DFT results

* the reaction CH2OH* → HCHO* + H* on Ru(0001): optB88-vdW//rev-vdW-DF2 (remark: not checked against measurements) surface reaction energy ΔE, each adsorbate in its own cell -0.48 eV
* Pca2₁ HfO<sub>2</sub> with Lu on 3.12% and Ta on 3.12% of the cation sites, zero pressure, one Hf<sub>30</sub>LuTaO<sub>64</sub> SQS: r²SCAN+rVV10 theoretical density 10.544 g/cm3, effective frequency of the polar lattice vibrations 310 1/cm